Relaxed structures from a DFT study of these cases:
- an O vacancy with added S near the interface of amorphous Al2O3 on β-Ga2O3(-201)
- an O vacancy near the interface of amorphous Al2O3 on β-Ga2O3(-201)

They can include metastable forms and reference structures, such as a clean host or a free molecule. Learned potentials proposed many of the starting structures, and made any amorphous part.

A periodic cell (Al48Ga60O161S, charge +2), relaxed in r2SCAN:
270
Lattice="10.5862 0 0 0.3246 10.5813 0 0 0 25.3893" pbc="T T T"
Al 0.472 9.94 0.034
Ga 5.975 8.678 0.133
Ga 3.694 6.642 0.231
Ga 7.833 0.139 0.412
Ga 9.892 2.248 0.352
Ga 1.702 4.223 0.463
O 3.388 4.844 0.845
O 5.458 6.931 0.79
O 7.613 9.072 1.041
O 0.987 2.667 1.108
O 0.406 5.503 1.081
O 4.773 9.946 1.1
O 9.597 0.465 1.184
O 3.894 1.907 1.236
O 6.215 4.011 1.156
O 8.393 6.122 1.161
O 6.661 1.427 1.257
O 2.615 7.678 1.282
O 10.492 8.481 1.308
O 1.854 10.421 1.314
O 8.818 3.38 1.397
Ga 6.467 5.864 2.01
Ga 4.352 3.742 2.086
Ga 3.219 9.263 2.148
Ga 2.085 1.584 2.227
Ga 1.042 7.169 2.233
Ga 8.697 8.007 2.174
Ga 5.075 0.778 2.404
Ga 7.278 2.883 2.467
Ga 9.389 4.929 2.47
Ga 10.845 10.092 2.626
O 4.954 5.287 3.134
O 2.776 3.183 3.178
O 7.131 7.337 3.153
O 3.319 0.365 3.282
O 5.514 2.507 3.323
O 9.897 6.693 3.254
O 7.675 4.617 3.35
O 2.066 6.013 3.426
O 4.282 8.175 3.407
O 1.49 8.805 3.397
O 0.638 1.049 3.498
O 9.267 9.421 3.457
O 6.452 10.244 3.502
O 8.327 1.756 3.594
O 10.516 3.914 3.58
Ga 3.784 6.477 3.92
Ga 5.989 8.517 3.976
Ga 7.798 0.084 4.121
Ga 10.014 2.241 4.134
Ga 1.66 4.336 4.053
Ga 3.171 0.501 5.123
Ga 9.745 6.848 5.11
Ga 5.374 2.621 5.167
Ga 7.559 4.739 5.184
Ga 1.371 8.917 5.224
O 4.865 0.943 5.706
O 9.25 5.187 5.75
O 3.045 9.419 5.745
O 7.059 3.066 5.759
O 3.65 6.58 5.837
O 0.827 7.254 5.754
O 4.217 3.806 5.927
O 1.476 4.459 5.928
O 6.409 5.929 5.935
O 8.6 8.017 5.934
O 5.85 8.687 5.867
O 7.678 0.234 5.964
O 2.041 1.683 5.954
O 9.861 2.358 5.991
O 10.785 10.121 5.97
Ga 2.666 3.215 6.936
Ga 4.84 5.355 6.89
Ga 1.889 6.2 6.926
Ga 7.037 7.468 6.915
Ga 4.083 8.323 6.884
Ga 9.222 9.548 6.942
Ga 6.235 10.45 6.91
Ga 0.493 1.088 6.956
Ga 8.096 1.984 6.977
Ga 10.287 4.103 6.964
O 3.096 4.984 7.942
O 5.251 7.095 7.918
O 7.446 9.212 7.937
O 9.303 0.718 7.964
O 6.53 1.399 7.972
O 0.901 2.866 7.99
O 8.736 3.524 8.025
O 0.349 5.608 8.035
O 2.528 7.734 7.952
O 4.711 9.847 7.969
O 1.515 0.025 8.215
O 3.678 2.164 8.199
O 5.866 4.303 8.209
O 8.055 6.418 8.222
O 10.24 8.486 8.24
Ga 3.222 0.463 8.728
Ga 5.378 2.603 8.717
Ga 7.564 4.735 8.724
Ga 1.372 8.912 8.748
Ga 9.76 6.804 8.767
Ga 5.061 7.28 9.743
Ga 9.187 0.8 9.795
Ga 0.764 2.999 9.828
Ga 2.966 5.114 9.775
Ga 7.281 9.403 9.762
O 6.756 7.727 10.303
O 0.257 1.321 10.385
O 2.432 3.489 10.436
O 4.632 5.598 10.376
O 8.978 9.734 10.408
O 7.952 1.994 10.479
O 3.066 0.624 10.599
O 5.216 2.758 10.584
O 1.853 6.351 10.585
O 3.939 8.444 10.583
O 1.197 9.046 10.62
O 6.108 10.565 10.555
O 10.195 4.206 10.696
O 7.522 4.881 10.651
O 9.606 6.861 10.708
Ga 8.602 3.437 11.451
Ga 5.655 4.509 11.542
Ga 7.718 6.723 11.517
Ga 1.302 0.253 11.598
Ga 6.402 1.476 11.585
Ga 3.487 2.378 11.632
Ga 0.395 5.747 11.567
Ga 4.587 9.973 11.596
Ga 2.442 7.872 11.651
Ga 10.039 8.683 11.651
O 6.845 3.213 12.54
O 1.93 1.8 12.61
O 6.287 6.048 12.588
O 8.455 8.077 12.639
O 2.825 9.596 12.639
O 10.667 10.215 12.637
O 4.667 1.141 12.69
O 9.681 2.471 12.672
O 4.167 3.916 12.697
O 7.476 0.404 12.774
O 0.639 7.485 12.759
O 5.646 8.878 12.765
O 1.249 4.702 12.873
O 3.431 6.811 12.944
Ga 9.164 0.845 13.321
Ga 0.746 2.991 13.342
Ga 5.135 7.249 13.447
Ga 7.316 9.321 13.376
Ga 2.962 5.112 13.492
Al 6.278 3.482 14.217
Al 2.762 9.766 14.4
Al 4.602 1.166 14.519
S 9.103 4.445 14.58
Al 0.549 7.771 14.56
O 7.495 4.649 14.665
O 6.197 1.848 14.875
O 4.421 10.107 14.882
O 1.277 0.285 15.123
O 9.093 1.039 15.149
O 0.733 2.9 15.182
O 5.295 4.602 15.19
O 2.158 8.309 15.16
O 7.219 9.615 15.205
O 2.798 5.001 15.281
O 5.491 7.376 15.26
O 3.493 2.298 15.365
O 0.456 6.256 15.389
O 9.96 8.873 15.399
O 8.137 6.942 15.606
Al 6.586 5.946 15.71
Al 1.855 1.732 15.999
Al 7.233 0.86 16.077
Al 9.69 2.689 16.128
Al 10.543 10.428 16.145
Al 3.98 3.892 16.172
Al 9.538 5.971 16.207
Al 5.534 9.095 16.163
Al 8.304 8.594 16.371
Al 1.57 5.335 16.553
O 7.97 2.478 16.838
O 5.566 0.293 16.93
Al 2.347 8.428 16.967
O 0.091 1.458 17.126
O 10.485 4.441 17.169
O 8.647 10.344 17.219
O 7.026 5.253 17.307
O 3.962 9.13 17.251
O 6.746 8.319 17.418
O 1.042 9.566 17.439
O 2.69 4.236 17.516
O 1.695 6.878 17.521
O 2.574 1.103 17.562
O 5.122 3.541 17.696
O 9.442 6.925 17.773
Al 4.087 0.232 17.904
Al 6.995 3.429 18.025
Al 1.048 0.51 18.331
Al 8.107 5.938 18.499
Al 3.881 4.159 18.794
Al 7.826 0.512 18.881
Al 10.252 4.159 18.946
Al 0.486 7.368 18.872
O 8.483 4.263 19.009
O 6.701 1.921 19.091
Al 6.588 8.352 19.177
O 4.423 0.477 19.647
O 4.228 5.609 19.702
O 0.241 5.712 19.656
O 4.892 8.393 19.743
O 0.515 2.879 19.814
O 7.439 6.87 19.781
O 2.109 7.926 19.755
O 7.573 9.657 19.776
O 9.218 0.691 19.871
O 10.313 8.581 19.943
O 1.211 0.182 19.982
O 3.528 2.954 20.024
Al 3.629 7.205 20.19
Al 5.284 2.085 20.258
Al 1.972 3.077 20.83
Al 4.416 9.779 20.826
Al 10.565 1.286 20.933
O 5.861 3.733 20.95
Al 1.252 9.137 20.914
Al 9.09 9.599 20.922
Al 5.066 5.309 21.376
Al 0.361 5.795 21.406
Al 8.004 6.518 21.458
O 1.698 4.637 21.724
O 2.936 9.464 21.81
O 9.249 5.242 21.856
O 4.114 6.866 21.857
O 10.627 10.245 21.939
O 5.446 1.476 21.95
O 1.582 1.834 21.962
O 8.674 8.046 21.968
O 6.431 6.242 22.121
O 0.913 7.319 22.06
O 5.572 9.328 22.086
O 9.519 2.216 22.231
O 8.177 10.576 22.316
Al 6.193 0.072 22.754
Al 5.639 3.125 22.76
O 4.324 4.39 22.768
Al 8.907 3.73 22.907
Al 5.501 7.66 22.856
Al 9.276 0.662 23.237
Al 2.694 4.741 23.211
O 7.214 3.702 23.492
Al 3.123 9.418 23.597
Al 1.757 1.719 23.69
Al 8.65 8.278 23.725
Al 1.007 7.364 23.788
O 6.938 7.965 24.012
O 3.075 0.54 24.114
O 2.094 3.393 24.182
O 2.233 6.124 24.243
O 4.295 8.178 24.215
O 9.886 7.03 24.272
O 1.544 8.955 24.287
O 0.253 1.03 24.366
O 5.295 2.412 24.399
O 9.782 4.134 24.409
O 9.428 9.73 24.412
O 6.229 10.501 24.508
O 8.278 1.669 24.674
Al 4.513 0.976 25.144
Al 6.839 2.88 25.146
Al 9.591 5.636 25.305

A periodic cell (Al48Ga60O161S, charge +1, net moment 1 μB), relaxed in r2SCAN:
270
Lattice="10.5862 0 0 0.3246 10.5813 0 0 0 25.3893" pbc="T T T"
Al 0.456 9.949 0.031
Ga 5.966 8.688 0.139
Ga 3.676 6.663 0.229
Ga 7.82 0.151 0.419
Ga 9.877 2.252 0.352
Ga 1.684 4.237 0.462
O 3.373 4.861 0.824
O 5.444 6.946 0.786
O 7.605 9.082 1.038
O 0.976 2.673 1.093
O 0.396 5.523 1.071
O 4.764 9.962 1.107
O 9.588 0.473 1.178
O 6.196 4.034 1.185
O 8.387 6.14 1.158
O 6.657 1.442 1.277
O 3.875 1.917 1.255
O 2.605 7.702 1.281
O 10.485 8.497 1.302
O 1.846 10.436 1.315
O 8.778 3.392 1.373
Ga 6.447 5.885 2.026
Ga 4.337 3.766 2.093
Ga 2.076 1.602 2.236
Ga 1.035 7.191 2.241
Ga 8.69 8.025 2.183
Ga 3.209 9.28 2.169
Ga 5.066 0.795 2.431
Ga 7.264 2.899 2.503
Ga 9.372 4.95 2.468
Ga 10.841 10.113 2.629
O 4.933 5.312 3.136
O 2.757 3.214 3.163
O 7.119 7.357 3.151
O 3.315 0.382 3.3
O 5.501 2.523 3.343
O 9.892 6.716 3.253
O 7.67 4.635 3.361
O 2.066 6.034 3.421
O 4.284 8.189 3.413
O 1.488 8.831 3.403
O 0.629 1.075 3.489
O 9.26 9.444 3.453
O 6.455 10.253 3.509
O 8.33 1.764 3.596
O 10.512 3.926 3.552
Ga 3.776 6.498 3.952
Ga 5.985 8.531 4.008
Ga 7.796 0.098 4.149
Ga 10.012 2.263 4.147
Ga 1.649 4.362 4.061
Ga 9.752 6.878 5.122
Ga 3.19 0.516 5.154
Ga 5.377 2.642 5.198
Ga 7.562 4.763 5.207
Ga 1.379 8.95 5.242
O 4.891 0.953 5.718
O 9.266 5.204 5.725
O 0.846 7.275 5.737
O 7.074 3.076 5.751
O 3.062 9.428 5.751
O 4.219 3.837 5.931
O 1.486 4.484 5.925
O 6.406 5.957 5.931
O 3.66 6.603 5.858
O 8.605 8.05 5.934
O 5.86 8.705 5.89
O 7.687 0.254 5.989
O 2.056 1.711 5.954
O 9.87 2.386 5.993
O 10.79 10.163 5.97
Ga 4.85 5.377 6.924
Ga 1.897 6.228 6.945
Ga 7.052 7.482 6.939
Ga 4.096 8.344 6.929
Ga 0.501 1.128 6.973
Ga 8.108 2.017 7.005
Ga 2.674 3.247 6.956
Ga 10.289 4.137 6.977
Ga 9.232 9.581 6.969
Ga 6.255 10.471 6.96
O 9.318 0.767 7.997
O 6.549 1.431 7.998
O 0.917 2.893 7.983
O 8.736 3.56 8.01
O 3.102 5.013 7.968
O 0.352 5.648 8.004
O 5.277 7.115 7.955
O 2.528 7.769 7.955
O 7.462 9.217 7.973
O 4.719 9.878 7.974
O 1.534 0.06 8.21
O 3.712 2.184 8.192
O 5.888 4.317 8.197
O 8.08 6.418 8.203
O 10.266 8.52 8.208
Ga 3.237 0.496 8.738
Ga 5.397 2.636 8.752
Ga 7.577 4.752 8.778
Ga 9.776 6.843 8.77
Ga 1.379 8.954 8.755
Ga 9.204 0.891 9.848
Ga 0.787 3.029 9.833
Ga 2.97 5.137 9.825
Ga 5.166 7.244 9.81
Ga 7.356 9.344 9.826
O 0.304 1.353 10.414
O 2.483 3.461 10.4
O 4.659 5.58 10.407
O 6.853 7.672 10.405
O 9.036 9.795 10.412
O 3.122 0.621 10.603
O 8.05 2.096 10.621
O 5.284 2.748 10.616
O 10.212 4.215 10.628
O 1.821 6.324 10.634
O 9.663 6.981 10.64
O 4 8.425 10.585
O 1.248 9.085 10.619
O 6.193 10.548 10.584
O 7.473 4.875 10.652
Ga 1.348 0.259 11.612
Ga 6.488 1.497 11.595
Ga 3.537 2.382 11.621
Ga 8.668 3.633 11.636
Ga 5.687 4.519 11.635
Ga 0.258 5.753 11.644
Ga 2.455 7.854 11.621
Ga 4.645 9.959 11.582
Ga 7.882 6.622 11.667
Ga 10.082 8.734 11.658
O 2.002 1.778 12.628
O 4.141 3.923 12.65
O 2.876 9.581 12.638
O 10.698 10.29 12.634
O 4.736 1.135 12.677
O 6.875 3.264 12.667
O 9.114 5.432 12.747
O 6.323 6.039 12.683
O 8.527 8.152 12.659
O 7.519 0.446 12.836
O 1.283 4.669 12.838
O 0.697 7.527 12.752
O 5.677 8.897 12.811
O 9.692 2.594 12.883
O 3.461 6.824 12.915
Ga 0.836 2.981 13.344
Ga 9.208 0.897 13.394
Ga 2.968 5.127 13.414
Ga 5.16 7.25 13.433
Ga 7.364 9.341 13.389
Al 6.583 3.328 14.402
Al 2.809 9.652 14.398
Al 4.672 1.121 14.464
Al 9.158 5.71 14.523
Al 0.623 7.636 14.556
O 4.436 10.102 14.933
O 6.256 1.694 14.991
O 0.213 6.002 15.107
O 2.217 8.168 15.146
O 1.33 0.15 15.161
O 9.11 0.944 15.245
O 0.922 2.773 15.185
O 5.546 4.565 15.17
O 2.837 5.004 15.217
O 7.242 9.489 15.232
O 3.608 2.273 15.32
O 7.96 6.769 15.292
O 5.298 7.366 15.289
O 10.019 8.706 15.334
S 8.432 3.851 15.467
Al 2.056 1.579 15.915
Al 6.391 6.079 15.911
Al 7.246 0.586 16.123
Al 4.04 3.901 16.09
Al 5.551 9.008 16.162
Al 10.499 10.264 16.171
Al 10.084 2.626 16.256
Al 8.475 8.272 16.399
Al 1.438 5.191 16.453
Al 2.365 8.269 16.95
O 5.625 0.047 17.07
O 0.073 1.257 17.208
O 0.14 4.081 17.217
O 8.809 10.019 17.169
O 6.753 8.068 17.329
O 3.951 9.004 17.269
O 2.756 4.263 17.426
O 1.528 6.77 17.362
O 2.633 0.986 17.53
O 7.648 1.815 17.47
O 6.762 5.335 17.461
O 1.053 9.386 17.46
O 5.097 3.448 17.614
O 9.322 7.155 17.669
Al 4.108 0.081 17.944
Al 6.927 3.444 18.057
Al 1.122 0.348 18.295
Al 8.152 5.981 18.325
Al 8.014 0.438 18.655
Al 3.886 4.138 18.72
Al 0.33 7.442 18.681
O 8.5 4.269 18.799
Al 10.255 4.143 18.905
Al 6.638 8.305 19.097
O 6.531 2.337 19.494
O 10.715 5.768 19.559
O 2.11 7.905 19.644
O 7.571 9.69 19.636
O 4.367 0.463 19.691
O 4.237 5.574 19.679
O 7.499 6.841 19.723
O 4.933 8.378 19.706
O 9.178 0.705 19.877
O 0.443 2.904 19.883
O 10.292 8.603 19.917
O 1.196 0.165 19.97
O 3.448 2.987 20.007
Al 3.629 7.19 20.104
Al 5.016 2.075 20.402
Al 1.903 3.121 20.842
Al 4.409 9.716 20.826
Al 10.547 1.29 20.911
Al 1.226 9.093 20.877
Al 9.051 9.644 20.879
O 5.769 3.721 21.065
Al 0.322 5.856 21.308
Al 5.03 5.351 21.38
Al 7.995 6.538 21.399
O 1.662 4.7 21.692
O 9.232 5.262 21.823
O 4.098 6.9 21.8
O 2.918 9.442 21.795
O 8.633 8.079 21.934
O 10.595 10.261 21.921
O 1.586 1.846 21.959
O 0.893 7.364 22.007
O 5.296 1.489 22.063
O 6.42 6.265 22.085
O 5.572 9.33 22.081
O 9.502 2.232 22.235
O 7.804 0.031 22.293
Al 6.154 0.092 22.767
O 4.294 4.443 22.798
Al 5.494 7.671 22.846
Al 5.597 3.15 22.858
Al 8.894 3.754 22.902
Al 9.251 0.673 23.219
Al 2.64 4.776 23.198
O 7.2 3.72 23.522
Al 3.103 9.428 23.586
Al 1.74 1.73 23.69
Al 0.978 7.391 23.745
Al 8.626 8.296 23.694
O 6.919 7.972 24.007
O 3.059 0.549 24.121
O 2.062 3.417 24.164
O 2.197 6.16 24.219
O 9.865 7.049 24.238
O 4.276 8.181 24.196
O 1.521 8.97 24.27
O 0.236 1.038 24.359
O 9.769 4.165 24.398
O 9.403 9.743 24.394
O 5.287 2.441 24.476
O 6.209 10.512 24.517
O 8.262 1.674 24.675
Al 4.495 0.979 25.172
Al 6.856 2.897 25.198
Al 9.584 5.665 25.296

A periodic cell (Al48Ga60O161S, charge +3, net moment 1 μB), relaxed in r2SCAN:
270
Lattice="10.5862 0 0 0.3246 10.5813 0 0 0 25.3893" pbc="T T T"
Al 0.468 9.951 0.045
Ga 5.971 8.695 0.139
Ga 3.694 6.65 0.242
Ga 7.83 0.159 0.431
Ga 9.89 2.252 0.374
Ga 1.7 4.235 0.471
O 3.391 4.853 0.816
O 5.461 6.944 0.771
O 7.62 9.078 1.02
O 0.996 2.667 1.086
O 6.212 4.027 1.149
O 0.415 5.522 1.064
O 4.77 9.964 1.09
O 9.594 0.479 1.182
O 6.655 1.445 1.245
O 3.893 1.922 1.237
O 8.397 6.143 1.152
O 2.611 7.7 1.264
O 10.495 8.498 1.295
O 1.854 10.434 1.306
O 8.81 3.4 1.379
Ga 6.465 5.88 2.009
Ga 4.35 3.757 2.085
Ga 2.087 1.596 2.232
Ga 1.044 7.184 2.231
Ga 8.698 8.02 2.177
Ga 3.217 9.275 2.155
Ga 5.071 0.792 2.413
Ga 7.276 2.898 2.47
Ga 9.385 4.947 2.467
Ga 10.85 10.104 2.634
O 4.95 5.304 3.117
O 7.129 7.352 3.138
O 2.77 3.205 3.157
O 9.904 6.706 3.245
O 3.322 0.373 3.281
O 5.515 2.518 3.319
O 7.674 4.63 3.341
O 2.074 6.026 3.413
O 4.288 8.184 3.399
O 1.5 8.816 3.39
O 9.266 9.436 3.442
O 0.639 1.066 3.484
O 6.459 10.251 3.49
O 8.33 1.764 3.582
O 10.52 3.923 3.556
Ga 3.788 6.488 3.928
Ga 1.659 4.353 4.049
Ga 5.992 8.527 3.982
Ga 7.801 0.094 4.126
Ga 10.016 2.255 4.131
Ga 3.195 0.49 5.131
Ga 9.761 6.847 5.11
Ga 5.386 2.619 5.169
Ga 7.57 4.739 5.181
Ga 1.393 8.911 5.223
O 4.888 0.938 5.71
O 9.265 5.183 5.736
O 0.846 7.249 5.747
O 7.073 3.064 5.753
O 3.662 6.583 5.842
O 3.064 9.411 5.751
O 2.056 1.674 5.944
O 4.222 3.804 5.919
O 1.483 4.458 5.922
O 6.42 5.928 5.93
O 8.613 8.025 5.915
O 5.864 8.688 5.871
O 7.695 0.231 5.969
O 9.879 2.355 5.984
O 10.803 10.115 5.957
Ga 0.509 1.081 6.94
Ga 2.671 3.212 6.921
Ga 4.845 5.357 6.88
Ga 1.894 6.201 6.936
Ga 7.058 7.468 6.903
Ga 4.099 8.318 6.905
Ga 9.244 9.538 6.936
Ga 6.257 10.443 6.927
Ga 8.116 1.98 6.973
Ga 10.301 4.103 6.965
O 3.103 4.98 7.947
O 5.278 7.092 7.934
O 9.333 0.709 7.958
O 6.551 1.399 7.974
O 0.928 2.855 7.989
O 8.749 3.521 8.005
O 0.362 5.607 8.033
O 2.541 7.73 7.967
O 7.467 9.196 7.951
O 4.726 9.845 7.973
O 1.509 0.029 8.236
O 3.671 2.163 8.199
O 5.854 4.311 8.202
O 8.076 6.431 8.207
O 10.248 8.486 8.249
Ga 3.227 0.455 8.712
Ga 5.378 2.602 8.672
Ga 7.571 4.743 8.662
Ga 9.778 6.798 8.791
Ga 1.378 8.907 8.755
Ga 9.251 0.772 9.783
Ga 0.836 2.981 9.825
Ga 2.964 5.122 9.774
Ga 5.138 7.25 9.764
Ga 7.346 9.316 9.786
O 4.625 5.592 10.43
O 6.817 7.665 10.418
O 0.281 1.335 10.464
O 8.061 1.978 10.502
O 2.496 3.484 10.498
O 9.019 9.727 10.453
O 3.091 0.598 10.6
O 5.232 2.723 10.557
O 7.517 4.859 10.571
O 1.858 6.324 10.645
O 3.999 8.415 10.606
O 1.223 9.042 10.646
O 6.174 10.514 10.56
O 10.286 4.177 10.696
O 9.64 6.865 10.73
Ga 8.676 3.495 11.417
Ga 5.75 4.469 11.409
Ga 6.495 1.441 11.505
Ga 1.334 0.231 11.613
Ga 3.535 2.3 11.595
Ga 0.381 5.72 11.644
Ga 7.837 6.62 11.631
Ga 2.477 7.853 11.633
Ga 4.641 9.946 11.577
Ga 10.069 8.672 11.678
O 6.903 3.16 12.432
O 2.85 9.574 12.643
O 4.683 1.104 12.666
O 1.975 1.784 12.668
O 6.333 5.945 12.681
O 8.515 8.065 12.74
O 10.694 10.229 12.701
O 7.499 0.426 12.823
O 0.654 7.481 12.809
O 5.687 8.897 12.826
O 9.629 2.622 12.898
O 4.418 3.84 12.877
O 1.356 4.688 12.937
O 8.967 5.175 12.911
O 3.482 6.818 12.959
Ga 9.19 0.891 13.32
Ga 0.801 2.998 13.382
Ga 3.09 5.086 13.421
Ga 5.206 7.236 13.394
Ga 7.374 9.331 13.394
Al 6.1 3.465 13.956
S 8.475 4.526 14.261
Al 2.755 9.743 14.381
Al 4.582 1.155 14.465
Al 0.512 7.736 14.571
O 6.16 1.878 14.824
O 4.405 10.11 14.901
O 1.284 0.272 15.159
O 9.098 1.048 15.195
O 8.082 5.865 15.231
O 2.117 8.296 15.178
O 3.483 2.307 15.347
O 0.698 2.925 15.251
O 5.53 4.504 15.255
O 3.039 5.11 15.262
O 5.518 7.398 15.28
O 7.271 9.561 15.267
O 0.409 6.134 15.356
O 9.924 8.809 15.51
Al 6.31 5.943 15.882
Al 1.86 1.746 16.006
Al 7.208 0.936 16.055
Al 5.557 9.142 16.143
Al 10.598 10.432 16.125
Al 9.704 2.636 16.236
Al 4.042 3.839 16.16
Al 9.58 5.776 16.265
Al 1.762 5.461 16.431
Al 8.369 8.76 16.618
O 7.924 2.594 16.791
O 5.572 0.322 16.92
Al 2.369 8.487 16.956
O 10.167 4.323 17.142
O 0.081 1.429 17.175
O 3.983 9.149 17.253
O 8.615 10.448 17.291
O 9.079 7.008 17.437
O 6.761 8.315 17.431
O 2.632 4.264 17.462
O 6.728 5.361 17.464
O 1.667 6.925 17.487
O 1.05 9.566 17.471
O 2.57 1.119 17.565
O 5.039 3.501 17.697
Al 4.093 0.263 17.9
Al 6.912 3.468 18.051
Al 1.056 0.516 18.364
Al 7.953 6.022 18.49
Al 3.805 4.181 18.784
Al 7.809 0.583 18.941
Al 0.642 7.466 18.947
Al 10.115 4.196 18.981
O 8.352 4.359 19.011
O 6.674 1.966 19.088
Al 6.569 8.419 19.216
O 4.415 0.511 19.639
O 10.723 5.812 19.568
O 4.195 5.635 19.672
O 4.881 8.447 19.737
O 0.453 2.962 19.815
O 7.453 6.973 19.809
O 2.157 7.98 19.764
O 7.569 9.711 19.786
O 9.221 0.742 19.886
O 10.32 8.626 19.909
O 1.214 0.22 20.012
O 3.462 2.981 20.006
Al 3.663 7.237 20.202
Al 5.238 2.119 20.265
Al 1.92 3.132 20.833
Al 4.412 9.831 20.848
O 5.822 3.752 20.921
Al 10.548 1.322 20.97
Al 1.256 9.189 20.977
Al 9.085 9.635 20.951
Al 5.05 5.321 21.377
Al 0.321 5.854 21.372
Al 7.996 6.561 21.48
O 1.668 4.712 21.682
O 9.235 5.267 21.811
O 2.939 9.499 21.827
O 5.415 1.492 21.941
O 4.118 6.884 21.851
O 10.617 10.267 21.944
O 1.547 1.885 21.962
O 0.9 7.378 22.02
O 8.687 8.083 21.974
O 6.419 6.257 22.108
O 5.59 9.345 22.064
O 9.498 2.244 22.231
O 7.845 0.04 22.307
O 4.289 4.396 22.741
Al 6.187 0.098 22.76
Al 5.612 3.138 22.771
Al 8.888 3.757 22.911
Al 5.501 7.686 22.866
Al 2.665 4.78 23.198
Al 9.252 0.701 23.269
O 7.191 3.719 23.471
Al 3.123 9.452 23.626
Al 1.741 1.754 23.701
Al 8.649 8.3 23.747
Al 1.004 7.396 23.77
O 6.937 7.979 24
O 3.067 0.579 24.111
O 2.062 3.436 24.16
O 2.235 6.172 24.206
O 9.889 7.049 24.247
O 4.298 8.211 24.202
O 1.532 8.987 24.268
O 0.24 1.053 24.358
O 5.288 2.426 24.398
O 9.767 4.181 24.383
O 9.422 9.756 24.407
O 6.216 10.515 24.499
O 8.271 1.689 24.668
Al 4.51 0.99 25.157
Al 6.833 2.898 25.153
Al 9.597 5.662 25.303
